Cu2 O2 Sr1 (I41/amd, tetragonal), under biaxial strain of +1.6% in the (001) plane, other dimensions fixed; DFT-PBE; strain energy: 2.672 meV atom⁻¹; mean in-plane stress σ∥ (positive = tensile): 1.931 GPa
FePdNiPt (P4/mmm), +2.4% biaxial strain in the (001) plane, other dimensions held; DFT-PBEsol (remark: doubtful); strain energy: 21.49 meV atom⁻¹
Al1 C1 In1 O1 (P3m1, trigonal), ε_biax = -1.2% in the (0001) plane; DFT-PBEsol; strain energy: 3.238 meV atom⁻¹; mean in-plane stress σ∥ (positive = tensile): -3.065 GPa
Cu2GaAlO4 (Pnnm), -4.5% biaxial strain in the (001) plane; DFT-PBEsol; strain energy: 64.70 meV atom⁻¹; mean in-plane stress σ∥ (positive = tensile): -22.90 GPa
Ca2 Hg1 Sb1 (Fm-3m, cubic), ε_biax = +2% in the (111) plane; DFT (LDA) (remark: doubtful); strain energy: 5.619 meV atom⁻¹
ordered Cd0.5Zn0.5Se0.5Te0.5 (Pmm2, orthorhombic), ε_biax = -1% in the (001) plane; rev-vdW-DF2; strain energy: 0.859 meV atom⁻¹; mean in-plane stress σ∥ (positive = tensile): -0.488 GPa
O8 Si1 Ti3 (C2/m, monoclinic), under biaxial strain of +1.6% in the (001) plane, other dimensions fixed; PET-OMat-S (machine-learned potential); strain energy: 8.178 meV atom⁻¹; mean in-plane stress σ∥ (positive = tensile): 7.965 GPa
β-HGaO2, ε_biax = -1% in the (001) plane; DFT-r2SCAN; strain energy: 1.750 meV atom⁻¹; mean in-plane stress σ∥ (positive = tensile): -3.591 GPa
hexagonal Y2O3 (P-3m1, trigonal), ε_biax = +1% in the (11-20) plane; DFT-PBE; strain energy: 1.521 meV atom⁻¹; mean in-plane stress σ∥ (positive = tensile): 1.891 GPa
HfMoN2 (P-3m1), -1.5% biaxial strain in the (0001) plane; PET-OMat-S (machine-learned potential); strain energy: 5.410 meV atom⁻¹; mean in-plane stress σ∥ (positive = tensile): -5.263 GPa
t-HfO2, -2.4% uniaxial strain parallel to [001]; AM05; strain energy: 6.572 meV atom⁻¹; uniaxial stress σ (positive in tension): -8.167 GPa
ordered Hg0.5Zn0.5S0.375Te0.625 (P3m1, trigonal), +1.2% uniaxial strain parallel to [1-100]; Stillinger-Weber (force field); strain energy: 0.606 meV atom⁻¹; uniaxial stress σ (positive in tension): 0.597 GPa
spinel LiTi2O4 (Fd-3m), +4.5% biaxial strain in the (001) plane; PET-MAD-S 1.6 (machine-learned potential); strain energy: 26.52 meV atom⁻¹; mean in-plane stress σ∥ (positive = tensile): 8.500 GPa
In2AlGaAsSb3 (Amm2), +3.6% shear strain between [001] and [010]; DFT-PBEsol; strain energy: 3.879 meV atom⁻¹; shear stress: 1.139 GPa
ordered Cd0.25Zn0.75S (P3m1, trigonal), +2.4% uniaxial strain parallel to [1-100]; PET-OMat-S (machine-learned potential); strain energy: 2.885 meV atom⁻¹; uniaxial stress σ (positive in tension): 1.788 GPa
S2 W1, atomically thin sheet, under an in-plane biaxial strain of +1%; GFN1-xTB (tight binding); strain energy: 2.533 meV atom⁻¹; avg. in-plane σ2D (tension > 0): 1.338 N/m
ordered In0.5Al0.5P0.5Sb0.5 (Pmm2, orthorhombic), ε_biax = +1% in the (001) plane; PET-OMat-S (machine-learned potential); strain energy: 1.350 meV atom⁻¹; mean in-plane stress σ∥ (positive = tensile): 0.772 GPa
BaPdZnAs2 (C2/m), +0.8% biaxial strain in the (001) plane; PET-OMAD-S (machine-learned potential); strain energy: 0.907 meV atom⁻¹; mean in-plane stress σ∥ (positive = tensile): 0.855 GPa
Na6SbBi (P-6m2), +1% uniaxial strain along [0001]; revPBE; strain energy: 0.327 meV atom⁻¹; uniaxial stress σ (positive in tension): 0.361 GPa
Mg3 Sb2 (P-3m1, trigonal), ε_biax = -1% in the (11-20) plane; DFT-r2SCAN; strain energy: 1.387 meV atom⁻¹; mean in-plane stress σ∥ (positive = tensile): -0.846 GPa
Ag1 Na1 Sc2 Se2 Te2 (P4/mmm, tetragonal), [110], [001] shear strain component = +1.8%; PET-OMat-S (machine-learned potential); strain energy: 0.430 meV atom⁻¹; shear stress: 0.318 GPa
Si11 Sn1 (P-4m2, tetragonal), ε_biax = +1% in the (001) plane; DFT-r2SCAN; strain energy: 2.201 meV atom⁻¹; mean in-plane stress σ∥ (positive = tensile): 1.653 GPa
Co2 Ni1 Pd1 (P21/m, monoclinic), under biaxial strain of +2% in the (100) plane, other dimensions fixed; EAM (force field); strain energy: 10.64 meV atom⁻¹; mean in-plane stress σ∥ (positive = tensile): 6.710 GPa
alpha-GeSe (Pnma), -3% biaxial strain in the (100) plane, other dimensions held; DFT (LDA); strain energy: 15.15 meV atom⁻¹; mean in-plane stress σ∥ (positive = tensile): -3.979 GPa